DFT results

formula, space group, system, functional, remark, result, observed
AsInKSbZn (111) surface, Pnma, -, r²SCAN+rVV10, -, surface energy σ 0.61 J/m2, -
Hf2OsRh, Fm-3m, -, r2SCAN, -, E_form -0.84 eV/atom, -
K3Ba2N, P-3m1, -, r2SCAN, -, ρ 2.24 g/cm3; energy relative to competing phases 58 meV per atom; E_coh 2.14 eV/atom; DOS(EF) 0.59 per eV per atom, -
FeSb2Ti4, I4/mcm, -, "r²SCAN, for the best-conducting or the mean polarisation", above a zero of ε1 at 0.54 eV that is too damped to count, lowest plasmon energy (best-conducting or mean polarization) 17.57 eV, -
Cu2InMoO4, R-3m, -, r²SCAN+U, -, modulus of rigidity 37 GPa; Young's modulus 101 GPa, -
RuTa4W, Cmmm, -, r2SCAN, -, "r.m.s. velocity on the Fermi surface 7.00 10⁵ m/s; plasma energy along the a direction 5.89 eV; plasma frequency along the b axis 4.31 eV; ωp,c 5.60 eV", -
Bi2O3, P-421c, (100) surface, r²SCAN+rVV10, -, surface energy σ 0.60 J/m2, -
Pd3Au2Cd, P-3m1, -, r2SCAN, -, electron-phonon resistivity at 300 K 3.8 uOhm cm, -
SeO2 (selenious anhydride), P212121, (110)-oriented surface, r²SCAN+rVV10, -, surface energy σ 0.27 J/m2, -
CaCu2Hf4Pt4SbScSn5, P3m1, -, HSE06, -, calculated Eg^dir 0.91 eV, -
V2CH2 (0001) surface, P-3m1, -, PBEsol, -, work function Φ 4.61 eV, -
FeNiSi4, P4/mmm, -, r2SCAN, -, E_form -0.29 eV/atom, -
NaCuO2 (sodium cuprate(III)), Pnnm, (100)-oriented surface, r2SCAN, -, ionization potential 6.22 eV, -
Ti2O3 (dititanium trioxide), Immm, -, r²SCAN+U, -, calculated E_gap 0.71 eV, Ti2O3 (R-3c): band gap = 0.1 eV
MnPtBe, I4mm, -, r2SCAN, -, E_form -0.48 eV/atom, -
GaGeP, Pmn21, temperature: 300, "Boltzmann equation in PET-MAD, on a structure that the potential relaxed and DFT didn't", -, "isotropic average of the lattice thermal conductivity κl at 300 K from MLP-based BTE calculations 36.91 W/mK; largest principal value of the lattice thermal conductivity tensor at 300 K (machine learning interatomic potential, phonon BTE) 44.13 W/mK; κL along the lowest-κ direction at 300 K (MLIP, BTE) 30.08 W/mK; highest-to-lowest directional ratio of lattice thermal conductivity κl at 300 K obtained by solving the BTE with a machine learning potential (MLP) 1.47; isotropic average of κl at 300 K in the absence of isotopic disorder (MLFF-based Boltzmann transport calculation) 39.71 W/mK; mean relative phonon linewidth at 300 K (BTE, machine-learning potential) 0.60 %", -